Simulation summary

We ran HSE06 on AuCo₂Hf₅ (space group I4/mcm) and found that its density of states within about 0.4 eV of the Fermi energy is 0.636 states/eV per atom.
We ran HISS on a Hg-for-Al substitution in C38-type manganese aluminum germanide (site fraction 1/8) and found that its density of states within about 0.4 eV of the Fermi energy is 0.253 states/eV per atom, its spin polarisation near the Fermi level is -2.20 %, its net spin magnetization integrated over the cell is 32.37 Bohr magnetons and its highest spin moment of any atom is 4.291 Bohr magnetons.
When a neutral vacancy on the Zr sublattice in Zn₄AuZr (space group P6/mmm) (supercell of 36 atoms) is calculated with HSE06, the density of states within about 0.4 eV of the Fermi energy is 0.320 states/eV per atom.
When a Cd-for-Al substitution (next to 10 Al and 3 Co) in Al₅Co₂ (space group P6₃/mmc) (site fraction 1/20) is calculated with r²SCAN, the density of states within about 0.4 eV of the Fermi energy is 0.346 states/eV per atom.